Simulation summary

LAK on r2SCAN geometries gives a Zn atom (bonded to 4 O; 3.88 Å from the defect) at interstitial H (charge -1; as a hydroxyl; nearest metals Zn at 2.3 Å, In at 2.6 Å, Ga at 2.8 Å, In at 2.9 Å and Zn at 3.0 Å) in amorphous In-Ga-Zn oxide (In:Ga:Zn = 5:1:3) (remark: such values missed their lab check; a learned potential made the glass; it may ionize in a larger cell; metals trap two of the electrons, and in HSE06 such forms are almost never as stable as charge +1; the sign means little, as η is near 1) a ⁶⁷Zn quadrupolar coupling constant C_Q of -21.5 MHz.

LAK on r2SCAN geometries gives BAs (F-43m) with C on 3.12% of the B sites (1.1×10²¹ cm⁻³) (periodic array of neutral dopants, at the undoped r2SCAN lattice, no spin-orbit coupling) (remark: the same calculation in HSE06 missed its lab check) a m*_opt (undoped host, rigid bands, same electron concentration) of 0.376 mₑ and an unscreened plasma frequency ħω_p (rigid-band model of the undoped host, same electron density) of 2.04 eV.

HSE06 on r2SCAN geometries predicts that an In atom (bonded to 6 O; 3.29 Å from the defect) at interstitial H (charge -1; as H on metal; nearest metals In at 1.9 Å, In at 2.0 Å, In at 2.8 Å, Zn at 3.0 Å and In at 3.2 Å) in amorphous oxide of In and Zn in the atomic ratio 5:1 (remark: such values missed their lab check, which had only other elements; a learned potential made the glass; usually not the lowest form at this charge; includes a lasting rearrangement of the glass) has a ¹¹⁵In nuclear quadrupole coupling constant (C_Q) of -142 MHz.

optB88-vdW//rev-vdW-DF2 gives the step MoCl₄* + Si* -> MoCl₃* + SiCl* over Mo/Si-terminated tetragonal-phase MoSi₂(110) (remark: the same calculation in rev-vdW-DF2 missed its lab check) an activation energy E_a (reference: reactants adsorbed separately) of 1.15 eV.

r2SCAN molecular dynamics gives the recoil ejection of Cl from the surface of aminated monoclinic HfO2(001), with 3.8 bridging NH2 and 3.8 bridging OH per nm², then modified (added HCl: 5.7 per nm²) (kick along the outward normal to the Cl atom, which has no covalent bonds to the surface and lies 0.08 Å below the highest atom, 1.06 nm² cell at 0 K) (remark: not checked against measurements) an outward E_kin of ClH(NH₃) after escape (estimate for 1.33 eV recoil) of 0.15 eV, an outward E_kin of ClH(NH₃) after escape (estimate for 1.511 eV recoil) of 0.39 eV, an outward E_kin of ClH(NH₃) after escape (estimate for 1.951 eV recoil) of 0.68 eV, an outward E_kin of ClH(NH₃) after escape (estimate for 3.251 eV recoil) of 1.25 eV, an outward E_kin of ClH(NH₃) after escape (estimate for 4.483 eV recoil) of 1.93 eV and an outward E_kin of Cl(NH₄) after escape (estimate for 5.554 eV recoil) of 2.33 eV.

RPBE//r2SCAN+rVV10 predicts that the reaction O-SiMe3* + Ta(NMe2)5 → O-Ta(NMe2)4* + SiMe3(NMe2) (inhibitor's displacement; following O-H* + SiMe3(NMe2) → O-SiMe3* + HNMe2; the grafted Si is bonded to one O of the surface) on α-cristobalite SiO2(101) with 4.9 single silanols per nm² (1.63 nm² cell) (remark: not checked against measurements) has an adsorption energy before reaction, E(adsorbed) − E(separated) of 0.62 eV, a reaction energy with both reactants and products at infinite separation of 0.44 eV, a reaction energy at the most stable site found, from separated reactants to separated products of 0.36 eV, a reaction energy to the adsorbed product state, referenced to the separated reactants, before desorption of 1.05 eV and a ΔE_des of the gaseous product of -0.60 eV.

HSE06-D3(BJ)//r2SCAN+rVV10 with a ωB97M-V cluster correction gives the reaction N-H* + AlMe2Cl → N-AlMe2* + HCl (first ligand exchange) on NH₂/NH-terminated β-Si₃N₄(0001) (6.0 and 6.0 nm⁻², respectively) (simulation box cross-sectional area: 1.50 nm2) (remark: not checked against measurements) an E(pre-reaction complex) − E(surface) − E(gas-phase reactant) of -1.86 eV, an E_rxn (non-interacting reactants to non-interacting products) of 0.19 eV, a ΔE_rxn from separated reactants to products still adsorbed on the surface of -0.08 eV and an energy required to desorb the gaseous product of 0.27 eV.

PBE0-D3(BJ)//ωB97X-D3(BJ) predicts that InF₃ + BCl₃ → InClF₂ + BCl₂F (gas-phase ligand exchange) (remark: not checked against measurements) has a ΔH_rxn at 298 K of -120.5 kJ/mol.

r2SCAN+rVV10 gives Si(111)(2×2) + 19.5 F/nm², adsorbed on the bare adatom–rest-atom surface (periodic surface cell, 1.53 nm² in area) (remark: a rebuilt layer, which a real surface needn't reach; from a provisional projection) an initial-state average ICOHP of the back bonds to Si left unbroken, for surface Si that gains 1 added F neighbors of -5.21 eV and a final-state average ICOHP of the unbroken back bonds to Si of surface Si atoms having 1 added F neighbors of -5.58 eV.

HSE06 gives a complex of a hafnium-on-zirconium substitution and a nitrogen-on-oxygen substitution in monoclinic zirconia (space group P2₁/c, monoclinic) (charge +2, spin 1/2, on the O site with 3 Zr at a mean 2.09 Å, about C1 symmetry, nucleus: O with 1 N at 1.38 Å and 3 Zr at 2.29 to 2.31 Å, 1.38 Å from the atom with the most spin) an isotropic hyperfine interaction with the oxygen-17 nucleus of -13.4 MHz, an anisotropic ¹⁷O hyperfine coupling constant b (A∥ = a + 2b) of -23.3 MHz, a nuclear quadrupole coupling constant of ¹⁷O of -11.5 MHz, a η_EFG of 0.48, a N↑ − N↓ in the atom's Voronoi cell of 0.126 electrons and a s-orbital spin population in the atom's PAW sphere of 0.002 electrons.

HSE06 on r2SCAN geometries gives an O atom (bonded to 1 Ga and 2 Zn at 1.82 to 2.02 Å) in amorphous oxide of Ga and Zn in the atomic ratio 1:2 (undefected host, quenched structure no. 3) (remark: such values missed their lab check; a learned potential made the glass) a C_Q(¹⁷O) of -5.29 MHz.

RPBE predicts that Ag diffusion along the coincidence interface of Ir(111) with O-terminated α-quartz SiO₂(0001) (surface cell ratio 13:4, misorientation 13.9°, ε1 = -0.4% and ε2 = -0.4% in SiO₂) (remark: the same calculation in r2SCAN missed its lab check; an idealized interface) has an E_m of the Ag–vacancy complex on Ir sites, ∥ [-101] of 2.75 eV, an E_m of the Ag–vacancy complex on Ir sites, ∥ [1-21] of 2.75 eV, a barrier to silver migration by an interstitial or interstitialcy mechanism along [-101] of 1.21 eV and a barrier to silver migration by an interstitial or interstitialcy mechanism along [1-21] of 1.21 eV.

RPBE//rev-vdW-DF2 predicts that HI_ad on the CoSi(100) facet terminated by both Co and Si and already bearing I adatoms at an areal density of 6.0 nm⁻² (slab area 1.17 × 10⁻¹⁴ cm² per cell) (remark: the same calculation in rev-vdW-DF2 missed its lab check on clean surfaces) has an adsorption energy ΔE_ads (exothermic negative) of 0.10 eV.

transition-state theory on RPBE//r2SCAN+rVV10 predicts that the etch step (*Ge)Si(OH)3 + HF(g) + H2O(g) → *GeH + H2O(g) + SiF(OH)3(g) (HF breaking the last Si-Ge back bond, with H2O as the proton's relay) on Ge(111) with a single hydrogen atom chemisorbed on each first-layer germanium atom (simulation box with 1.25 nm² in-plane area) (remark: r2SCAN+rVV10 missed its lab check on barriers) has a log10 k (k in s⁻¹, reaction from the adsorbed state, 25 °C) of -10.8, a log10 k (k in s⁻¹, reaction from the adsorbed state, 250 °C) of -1.6 and a log10 k (k in s⁻¹, reaction from the adsorbed state, 600 °C) of 3.2.

PBEsol on rescaled r2SCAN geometries predicts that an extra C atom in amorphous Ru80P20 (in one cell, at the most stable site, with nearby atoms Ru 2.00, Ru 2.01, Ru 2.02, Ru 2.08, Ru 2.10, Ru 2.24 Å away, without zero-point energy) (remark: not checked against measurements; a learned potential made the glass) has an E_sol per atom at the most stable site, diamond reference of 0.42 eV.

RPBE//rev-vdW-DF2 gives the reaction C2H2* → 2 CH* on Ru/Si-terminated CsCl-type RuSi(110) precovered with 14.4 Si per nm² (0.97 nm² cell) (remark: the barrier may be too high, as the path starts above the reactants' lowest state; the surface itself rearranges) an E_TS relative to the gas-phase reactant of 0.23 eV and a transition-state destabilization relative to the clean surface, both energies referenced to the gas (positive = less stable) of 0.02 eV.